formula & symmetry & case & functional & remark & result \\
\hline
all-amorphous Al₂O₃-on-In₃GaZn₂O₈ stack & - & O atom (bonded to 3 Al at 1.77 to 1.87 Å; 2.5 Å from the defect's centre; 2.7 Å into the amorphous Al2O3 from the interface) at an O vacancy (charge 0; 3.3 Å into the amorphous Al2O3 from the interface) in a stack & HSE06 ΔSCF & atoms' shifts narrowly missed their lab check; one small model of the interface & defect-induced shift in the O 1s binding energy of the same atom -0.13 eV \\
HfO₂ on Si(001) with an interfacial SiO₂ layer & - & O atom (bonded to 3 Hf at 1.96 to 2.07 Å; 1.5 Å from the defect's centre; 2.2 Å into the amorphous HfO2 from the SiO2/HfO2 interface nearest the channel's upper face) at an O vacancy (charge +2; 1.6 Å into the amorphous HfO2 from the SiO2/HfO2 interface nearest the channel's upper face) in a stack & PBEsol ΔSCF on HSE06 geometries & atoms' shifts narrowly missed their lab check; one small model of the interface; includes a wider rearrangement of the stack; atoms move off their sites; the defect has rebonded away from its first site; a final state kept from drawing electrons into an empty level; includes this model's interface dipole; not converged with the cell's size & O 1s binding energy shift with respect to the average peak position within the amorphous SiO₂ on top of the channel without the defect -0.90 eV; ground-state part of the O 1s core-level binding-energy shift vs. the average line in defect-free a-SiO₂ on the channel's upper face 0.18 eV \\
amorphous Ga-Zn oxide (Ga:Zn = 5:1) & - & O atom (neighbours Ga at 1.86 Å (which has 4 O), Ga at 1.89 Å (4 O), Ga at 1.98 Å (4 O); 1.81 Å from the defect) at an O vacancy (charge +2; the missing O was bonded to 3 Ga; nearest metals Ga at 1.8 Å, Ga at 2.4 Å, Ga at 2.6 Å, Ga at 2.9 Å and Ga at 3.3 Å) & LAK ΔSCF on r²SCAN geometries & not checked against measurements; a learned potential made the glass; includes a lasting rearrangement of the glass; without the cell's charged background, about 0.2 eV higher per unit of positive charge & O 1s chemical shift in binding energy, referenced to the average of all O sites in the defect-free film 0.66 eV \\
Hf₀.₅Zr₀.₅O₂ (orthorhombic) between TiN(111) contacts & - & O atom (bonded to 3 Ti at 2.06 to 2.54 Å and 2 Hf at 2.17 to 2.27 Å; 2.6 Å from the defect's centre; 1.5 Å outside the electrode's outer plane that the polarization points away from) at interstitial H (1.8 Å into the orthorhombic Hf0.5Zr0.5O2 from the electrode's outer plane that the polarization points away from) in a stack & r²SCAN ΔSCF & atoms' shifts narrowly missed their lab check; one small model of the interface; the stack's own moments are left out & defect-induced shift in the O 1s binding energy of the same atom -0.15 eV \\
all-amorphous HfO₂-on-InGaZnO₄ stack & - & O atom (bonded to 1 Ga at 1.85 Å and 2 In at 2.12 to 2.20 Å; 4.6 Å from the defect's centre; 4.6 Å into the amorphous InGaZnO4 from the interface) at an O vacancy (charge 0; 0.9 Å into the amorphous InGaZnO4 from the interface) in a stack & r²SCAN ΔSCF on HSE06 geometries & atoms' shifts narrowly missed their lab check; one small model of the interface & defect-induced shift in the O 1s binding energy of the same atom 0.12 eV \\
bare 4H-SiC(112̄0) & - & O atom (bonded to H and C, and to Si of the surface) of intact adsorbed EtOH, adsorption density 0.93 nm⁻² & PBEsol ΔSCF on r²SCAN+rVV10 geometries & not checked against measurements; at best metastable, as a reacted form is lower & core-level O 1s binding-energy shift relative to O bonded to H and C in gaseous EtOH 0.31 eV \\
In-Ga-Zn oxide (amorphous, 2:1:2 metal atomic ratio) & - & O atom (of a hydroxyl; neighbours Zn at 2.03 Å (which has 4 O), In at 2.08 Å (5 O); H at 0.973 Å; 0.97 Å from the defect) at an O vacancy holding two H (charge +2; as one H on metal and a hydroxyl; the missing O was bonded to 2 In and 1 Zn; nearest metals In at 1.8 Å, Zn at 2.5 Å, Zn at 2.7 Å, In at 2.8 Å and Zn at 3.2 Å) & LAK ΔSCF on r²SCAN geometries & a learned potential made the glass; the structure isn't a minimum in HSE06; includes a lasting rearrangement of the glass; without the cell's charged background, about 0.2 eV higher per unit of positive charge & O 1s chemical shift in binding energy, referenced to the average of all O sites in the defect-free film 1.59 eV \\
non-crystalline Ga-Zn oxide of metal composition Ga:Zn = 1:5 & - & O atom (neighbours Ga at 1.82 Å (which has 4 O), Zn at 1.96 Å (4 O), Zn at 1.97 Å (4 O)), undefected host, quenched structure no. 4 & LAK ΔSCF on r²SCAN geometries & not checked against measurements; a learned potential made the glass & O 1s chemical shift in binding energy, referenced to the average of all O sites in the defect-free film 0.01 eV \\
In-Ga-Zn oxide (amorphous, 2:3:1 metal atomic ratio) & - & O atom (of a hydroxyl; neighbours Ga at 1.88 Å (which has 4 O), In at 2.15 Å (6 O); H at 0.975 Å; 0.98 Å from the defect) at interstitial H (charge +1; as a hydroxyl; nearest metals Ga at 2.4 Å, Ga at 2.6 Å, In at 2.7 Å, Ga at 2.8 Å and Ga at 3.0 Å) & r²SCAN ΔSCF & a learned potential made the glass; without the cell's charged background, about 0.2 eV higher per unit of positive charge & O 1s chemical shift in binding energy, referenced to the average of all O sites in the defect-free film 1.72 eV \\
In-Ga-Zn oxide (amorphous, 10:1:1 metal atomic ratio) & - & O atom (of a hydroxyl; neighbours Zn at 1.99 Å (which has 5 O), In at 2.25 Å (6 O), In at 2.33 Å (5 O); H at 0.988 Å; 0.99 Å from the defect) at interstitial H (charge +1; as a hydroxyl; nearest metals Zn at 2.5 Å, In at 2.8 Å, In at 2.9 Å, In at 2.9 Å and In at 3.0 Å) & LAK ΔSCF on r²SCAN geometries & a learned potential made the glass; without the cell's charged background, about 0.2 eV higher per unit of positive charge & O 1s chemical shift in binding energy, referenced to the average of all O sites in the defect-free film 1.56 eV \\
hydroxylated hexagonal La2O3(0001), with 10.0 OH per nm² & - & surface O atom (bonded to H and La, and to Al of the adsorbate; 0.2 Å above the adsorbate-free surface's top heavy atom) beside the adsorbed product of the step O-H* + O-AlMe2* → (O)2AlMe* + CH4 (earlier: AlMe3 monomer binds at O-H and loses Me as CH4), coverage 0.83 per nm² & r²SCAN ΔSCF on r²SCAN+rVV10 geometries & its lab check passed, but had no case like this; one of several forms of this termination; the surface is metastable, as it has a lower form; the substrate's O line converged slowly; the product may have lower forms; a little less sure, as it converged slowly & O 1s binding energy shift relative to the substrate peak 3.31 eV; final-state relaxation term in BE(O 1s) − BE(substrate O 1s) 1.72 eV \\
monoclinic HfO₂ & P2₁/c & complex formed by a Sn-for-Hf substitution and interstitial Cu, charge +1, atom: O with 1 Cu at 1.99 Å, 3 Hf at 2.20 to 2.40 Å and 1 Sn at 2.21 Å, 2.0 Å from the defect & r²SCAN ΔSCF & such values missed their lab check & oxygen 1s core-electron binding energy minus its value at the same site in the defect-free lattice 0.60 eV; O 1s BE shift referenced to the mean over O sites in the pristine host 0.84 eV; initial-state contribution to the O 1s core-level shift relative to the same site in the perfect crystal 0.90 eV; core-hole screening component of the oxygen 1s XPS chemical shift vs. the same crystallographic site in the defect-free crystal -0.30 eV \\
all-amorphous HfO₂-on-Al₂O₃ stack & - & O atom (bonded to 1 H at 0.97 Å, 1 Al at 1.80 Å and 1 Hf at 2.15 Å; bonded to the added H; 0.5 Å into the amorphous HfO2 from the interface) at an O vacancy with added H (charge +3; 1.2 Å into the amorphous HfO2 from the interface) in a stack & r²SCAN ΔSCF on HSE06 geometries & atoms' shifts narrowly missed their lab check; one small model of the interface; includes a wider rearrangement of the stack; atoms move off their sites; the passivant doesn't stay bonded at the defect & O 1s binding energy shift relative to the average inside the defect-free amorphous HfO₂ 2.24 eV \\
amorphous ZrO2 between TiN(001) electrodes with 5.2 more O per nm² & - & O atom (bonded to 3 Zr at 2.07 to 2.23 Å; 0.6 Å from the defect's centre; 4.5 Å into the amorphous ZrO2 from the electrode's outer plane) at an O vacancy (3.9 Å into the amorphous ZrO2 from the electrode's outer plane) in a stack & PBEsol ΔSCF on r²SCAN geometries & atoms' shifts narrowly missed their lab check; one small model of the interface; includes a wider rearrangement of the stack; atoms move off their sites; the defect has rebonded away from its first site; the shift's zero is unsure by a few tenths of an eV & shift in the oxygen 1s core-electron binding energy from its mean between 3 and 5.5 Å from the metal in defect-free amorphous ZrO₂ 0.30 eV; frozen-orbital (initial-state) contribution to the O 1s BE shift relative to the mean line of defect-free amorphous ZrO₂ at 3–5.5 Å from the metal 0.27 eV; final-state contribution to the O 1s core-level shift relative to the average line 3 to 5.5 Å from the metal in defect-free amorphous ZrO₂ 0.03 eV \\
non-crystalline In-Ga oxide of metal composition In:Ga = 1:2 & - & O atom (neighbours Ga at 1.77 Å (which has 4 O), In at 2.13 Å (4 O), In at 2.14 Å (6 O); 2.95 Å from the defect) at an O vacancy (charge 0; the missing O was bonded to 3 Ga; nearest metals Ga at 1.5 Å, In at 2.2 Å, Ga at 2.8 Å, Ga at 2.9 Å and Ga at 3.4 Å) & r²SCAN ΔSCF & not checked against measurements; a learned potential made the glass & O 1s chemical shift in binding energy, referenced to the average of all O sites in the defect-free film -0.86 eV \\
Al₂O₃ on GaAs(001) (Ga-term.) & - & O atom (bonded to 1 Al at 1.81 Å and 2 Ga at 1.91 Å; 1.9 Å from the defect's centre; 0.3 Å into the amorphous Al2O3 from the interface) at a Ga dangling bond (backed by two As and one O) (charge 0; spin moment 1 μB; 0.5 Å into the GaAs from the interface) in a stack & r²SCAN ΔSCF on HSE06 geometries & atoms' shifts narrowly missed their lab check; one small model of the interface; the mean of any spin-split line & O 1s binding energy shift relative to the average inside the defect-free amorphous Al₂O₃ -1.26 eV \\
all-amorphous Al₂O₃-on-InGaZnO₄ stack & - & O atom (bonded to 1 H at 1.00 Å, 1 Ga at 1.90 Å and 1 Zn at 1.95 Å; bonded to the added H; 1.5 Å into the amorphous InGaZnO4 from the interface) at an O vacancy with added 2 H (charge +2; 1.7 Å into the amorphous InGaZnO4 from the interface) in a stack & r²SCAN ΔSCF on HSE06 geometries & atoms' shifts narrowly missed their lab check; one small model of the interface & defect-induced shift in the O 1s binding energy of the same atom 2.70 eV \\
amorphous Ga-Zn oxide (Ga:Zn = 1:2) & - & O atom (of a hydroxyl; neighbours Zn at 2.01 Å (which has 4 O), Zn at 2.04 Å (4 O), Zn at 2.05 Å (4 O); H at 0.969 Å; 0.97 Å from the defect) at interstitial H (charge +1; as a hydroxyl; nearest metals Zn at 2.4 Å, Zn at 2.5 Å, Zn at 2.6 Å, Zn at 3.2 Å and Zn at 3.2 Å) & HSE06 ΔSCF on r²SCAN geometries & a learned potential made the glass; without the cell's charged background, about 0.2 eV higher per unit of positive charge & O 1s chemical shift in binding energy, referenced to the average of all O sites in the defect-free film 1.80 eV \\
all-amorphous HfO₂-on-In₃GaZn₂O₈ stack & - & O atom (bonded to 1 H at 1.00 Å, 1 Ga at 2.02 Å and 2 In at 2.18 to 2.44 Å; bonded to the added H; 3.0 Å into the amorphous In3GaZn2O8 from the interface) at an O vacancy with added 2 H (charge +4; 2.1 Å into the amorphous In3GaZn2O8 from the interface) in a stack & PBEsol ΔSCF on HSE06 geometries & atoms' shifts narrowly missed their lab check; one small model of the interface; includes a wider rearrangement of the stack; the passivant doesn't stay bonded at the defect & O 1s binding energy shift relative to the average inside the defect-free amorphous In₃GaZn₂O₈ 2.17 eV; initial-state O 1s CLS vs. the mean line of the defect-free a-In₃GaZn₂O₈ interior 1.75 eV; core-hole screening part of the oxygen 1s XPS peak shift from the mean position inside the defect-free amorphous In₃GaZn₂O₈ layer 0.42 eV \\
orthorhombic Hf0.5Zr0.5O2(100) on amorphous SiO2 & - & O atom (bonded to 1 Si at 1.70 Å, 1 Hf at 2.11 Å and 1 Zr at 2.24 Å; 2.4 Å from the defect's centre; 0.4 Å into the orthorhombic Hf0.5Zr0.5O2 from the interface) at an O vacancy with 2 La in place of Zr and Hf beside it (charge 0; 0.8 Å into the orthorhombic Hf0.5Zr0.5O2 from the interface) in a stack & r²SCAN ΔSCF on HSE06 geometries & atoms' shifts narrowly missed their lab check; one small model of the interface; the alloy is an ordered stand-in & O 1s XPS shift relative to the mean line of pristine orthorhombic Hf₀.₅Zr₀.₅O₂ 1.15 eV \\
amorphous HfO2 on amorphous InGa3Zn2O8 & - & O atom (bonded to 1 Ga at 1.81 Å and 2 Zn at 1.92 to 1.93 Å; 5.3 Å from the defect's centre; 0.3 Å into the amorphous InGa3Zn2O8 from the interface) at an O vacancy (charge 0; 1.1 Å into the amorphous HfO2 from the interface) in a stack & r²SCAN ΔSCF on HSE06 geometries & atoms' shifts narrowly missed their lab check; one small model of the interface & defect-induced shift in the O 1s binding energy of the same atom 0.02 eV \\
m-HfO₂(010) sandwiched by W(110) electrodes & - & added O atom (bonded to 5 W at 1.93 to 2.31 Å; 2.5 Å into the electrode from the electrode's outer plane) at interstitial O (2.5 Å into the electrode from the electrode's outer plane) in a stack & r²SCAN ΔSCF & atoms' shifts narrowly missed their lab check; one small model of the interface; the shift's zero is unsure by a few tenths of an eV; includes this model's interface dipole & O 1s BE shift (zero at the mean line of defect-free monoclinic HfO₂(010), 3–5.5 Å from the metal) 1.28 eV \\
TiN(111)/m-HfO₂(001)/TiN(111) stack & - & O atom (bonded to 3 Hf at 2.01 to 2.12 Å; 2.4 Å from the defect's centre; 3.2 Å into the monoclinic HfO2(001) from the electrode's outer plane) at interstitial H (0.9 Å outside the electrode's outer plane) in a stack & r²SCAN ΔSCF & atoms' shifts narrowly missed their lab check; one small model of the interface; the shift's zero is unsure by a few tenths of an eV & O 1s BE shift (zero at the mean line of defect-free monoclinic HfO₂(001), 3–5.5 Å from the metal) -0.20 eV \\
amorphous In-Ga-Zn oxide (In:Ga:Zn = 4:1:1) & - & O atom (neighbours Zn at 1.96 Å (which has 4 O), In at 2.13 Å (5 O), In at 2.16 Å (4 O), In at 2.24 Å (5 O); 2.76 Å from the defect) at an O vacancy holding one H (charge +1; as H on metal; the missing O was bonded to 3 In; nearest metals In at 2.1 Å, In at 2.2 Å, In at 2.2 Å, In at 3.0 Å and In at 3.5 Å) & LAK ΔSCF on r²SCAN geometries & not checked against measurements; a learned potential made the glass; without the cell's charged background, about 0.2 eV higher per unit of positive charge & O 1s chemical shift in binding energy, referenced to the average of all O sites in the defect-free film 0.99 eV \\